We ran rev-vdW-DF2//r2SCAN+rVV10 on the reaction 1/2 H2(g) → H(surface) on clean RuAl(110) surface after uptake of 8.0 H atoms/nm² (periodic surface cell, 1.00 nm² in area) (remark: r2SCAN+rVV10 missed its lab check; r2SCAN+rVV10's magnetism here may be an artefact) and found that its mean reaction energy (from zero up to this coverage) is -0.71 eV and its mean reaction energy (from 4.0 per nm² up to this coverage) is -0.74 eV.
We ran ωB97M-V//ωB97X-D3(BJ) on the gas-phase dissociation InH(OEt)⁺ → InH⁺ + OEt (remark: not checked against measurements; a structure keeps a stray imaginary mode) and found that its dissociation energy at 0 K is 3.01 eV.